Calculated properties

Q: What does rev-vdW-DF2 give for a nanosheet of As<sub>3</sub>Se<sub>4</sub> (space group R-3m) (thickness 1 layer)?
A: The average DOS within approximately ±0.2 eV of the Fermi level is 0.397 states/eV per atom.

Q: What does PET-OMat-S (machine-learned potential) give for Nb2VGe6 (space group C222)?
A: The incompressibility is 139 GPa.

Q: What does rVV10 give for a nanosheet of Sn<sub>2</sub>VSe<sub>6</sub> (space group R-3) (thickness 1 layer) (remark: not the ground state; doubtful)?
A: The WF is 5.95 eV.

Q: What does PBEsol+D3 give for a (110) slab of chalcopyrite GaCuSe<sub>2</sub> (t<sub>film</sub> = 5.9 Å)?
A: The CBM depth below vacuum is 4.66 eV.
In experiments on GaCuSe2 (I-42d), the electron affinity is 4 eV.

Q: What does HSE06 give for the (010) surface of Cs2Sb (space group Pnma) (9.5 Å film) (remark: doubtful: the gap is so narrow that the bands may be crossed or inverted)?
A: The theoretical electronic band gap is 0.12 eV.

Q: What does r2SCAN give for Co on the Ag site in chalcopyrite GaAgSe<sub>2</sub> (space group I-42d) (site fraction 1/8) (remark: doubtful)?
A: The theoretical largest gap near E<sub>F</sub> is 0.515 eV.
In the lab, undoped GaAgSe2 (chalcopyrite, I-42d) shows a band gap of 1.8 eV (298 K).

Task: estimate the PBEsol result for Cd on the Zn site in ZnCaTeO<sub>5</sub> (space group C2/c) (site fraction 1/4).
Answer: theoretical largest gap near E<sub>F</sub> 1.767 eV and theoretical energy separation between the highest filled and lowest empty states 1.767 eV

Q: What does PBEsol give for a neutral vacant Hg site (site 2 of 2) in Zn<sub>4</sub>Hg<sub>2</sub>S<sub>5</sub>Se (space group P3m1) (36-atom cell, μ<sub>i</sub> = μ<sub>i</sub>(pure element))?
A: The formation enthalpy is 2.20 eV.

Q: What does PBEsol+D3(BJ) give for a sheet of In2Sb4Se4Te5 (space group Cm) (2 layers)?
A: The ionisation energy is 4.97 eV.

Task: estimate the MS-B86bl result for AgIn3As2S2 (space group P-4m2).
Answer: theoretical energy separation between the highest filled and lowest empty states 0.000 eV

Task: estimate the GW (G0W0@r²SCAN) result for Ge on the As site in Ni<sub>2</sub>BaAs<sub>2</sub>O<sub>8</sub> (space group R-3) (site fraction 1/8).
Answer: theoretical largest gap near E<sub>F</sub> 3.105 eV and theoretical energy separation between the highest filled and lowest empty states 1.121 eV

Q: What does MS-B86bl give for the (11-20) surface of Ta2NbVN4 (space group P-6m2) (7.2 Å film) (remark: doubtful)?
A: The WF is 4.00 eV.

Task: estimate the TASK result for HfS<sub>3</sub> (space group P2<sub>1</sub>/m) (remark: doubtful).
Answer: hole effective mass (harmonic mean over directions) 0.967 m_e

Q: What does PBEsol give for Ir on the Ni site in In<sub>3</sub>Ni<sub>2</sub> (space group P-3m1) (site fraction 1/12)?
A: The average DOS within approximately ±0.4 eV of the Fermi level is 0.355 states/eV per atom.

Q: What does TM give for GaPt<sub>2</sub>SrGe (space group P4/nmm)?
A: The average DOS within approximately ±0.2 eV of the Fermi level is 0.562 states/eV per atom.

Q: What does r2SCAN give for a (010) slab of VCuRb<sub>2</sub>S<sub>4</sub> (space group Fddd) (t<sub>film</sub> = 13.2 Å)?
A: The ionisation energy is 4.39 eV.